Crystal; Space group; System; Theory; Remark; Result
Ag₂ZnGeS₄(1 1 0); Pmn2₁; d_slab = 10.2 Å; vdW-DF2; -; electron affinity 4.22 eV
Au₄Ag₃In₂(1 0 0); C2/m; d_slab = 8.8 Å; LDA; doubtful: it includes the strain energy of another functional's geometry; surface energy 1.12 J/m2